## Nb$_{2}$MoZn$_{6}$ (space group P6$_{3}$/mmc, no. 194)
r2SCAN results
density: 8.66 g/cc
signed distance to the hull of all other phases (positive above): -6 meV atom⁻¹
cohesion energy: 3.23 eV per atom
density of states at the Fermi energy: 0.38 per eV per atom